DFT results

Ag2 Bi1 In2 (P3m1, #156) | DFT (PBE) | density ρ 8.508 g/cm^3 | mean distance to the closest neighbouring atom 2.948 Å | unit-cell edge length a 4.775 Å | cell parameter along the c axis 12.93 Å | average Ag-site bond length (first coordination sphere) 3.067 Å
TaMoSSe3 (P3m1) | PBE+D3(BJ) | density ρ 7.593 g/cm^3 | mean distance to the closest neighbouring atom 2.517 Å | unit-cell edge length a 3.322 Å | cell parameter along the c axis 12.49 Å | mean Mo-site bond distance (CN = 6) 2.534 Å
Pt1 Te2 (Pa-3, #205) | DFT (PBE) | density ρ 10.00 g/cm^3 | mean distance to the closest neighbouring atom 2.754 Å | unit-cell edge length a 6.687 Å | mean Pt-site bond distance (CN = 6) 2.754 Å; vs lab value: Pt1 Te2 (CdI2 type, P-3m1): density = 9.8 g/cm³ (single crystal, slightly Pt-deficient, trace S, hydrostatic weighing)
ScCl (R-3m) | r²SCAN+D3(BJ) | density ρ 2.878 g/cm^3 | mean distance to the closest neighbouring atom 2.572 Å | unit-cell edge length a 3.500 Å | cell parameter along the c axis 26.23 Å | mean Sc-site bond distance (CN = 3) 2.572 Å; vs lab value: a = 3.473, c = 26.71 Å (single crystal, X-ray diffraction)
Bi2 Ge1 Mn1 Te5 (P3m1, #156) | rev-vdW-DF2 | density ρ 7.155 g/cm^3 | mean distance to the closest neighbouring atom 2.988 Å | unit-cell edge length a 4.297 Å | cell parameter along the c axis 17.17 Å | mean Bi-site bond distance (CN = 6) 3.171 Å
ordered In0.8Ga0.2As (R3m, #160) | DFT (PBEsol) | density ρ 5.537 g/cm^3 | mean distance to the closest neighbouring atom 2.578 Å | unit-cell edge length a 4.247 Å | cell parameter along the c axis 52.06 Å | mean As-site bond distance (CN = 4) 2.602 Å
Co1 S2 Se2 V1 (P-6m2, #187) | PBE+D3(BJ) | density ρ 5.298 g/cm^3 | mean distance to the closest neighbouring atom 2.355 Å | unit-cell edge length a 3.261 Å | cell parameter along the c axis 11.30 Å | mean Co-site bond distance (CN = 6) 2.242 Å
B1 Cl1 N2 Sr2 (R-3m, #166) | DFT (PBEsol) | density ρ 3.411 g/cm^3 | mean distance to the closest neighbouring atom 2.024 Å | unit-cell edge length a 4.056 Å | cell parameter along the c axis 25.58 Å | mean Cl-site bond distance (CN = 6) 3.135 Å; vs lab value: B1 Cl1 N2 Sr2 (orthorhombic): density = 3.501 g/cm³ (X-ray density)